DFT results

Pd<sub>7</sub>PtIn<sub>2</sub>Al<sub>2</sub> intermetallic [Pm, No. 6], (210) surface plane
functional: RPBE
remark: on the Pd3PtAl2 side of (210), C next to Pt, O to Al and In
energy of CO2's fragments side by side in RPBE: -0.08 eV

NaNi<sub>34</sub>Zn<sub>23</sub>GaGe<sub>5</sub> [Cmmm, No. 65], (001) surface plane
functional: RPBE
remark: on the NaNi6Ge side of (001), next to Na and Ni
energy of CO2's fragments side by side in RPBE: -1.43 eV

Heusler Pd<sub>2</sub>MnIn, (110) surface plane
functional: RPBE
remark: on (110), nearest to Mn
energy of CO2's fragments side by side in RPBE: 0.85 eV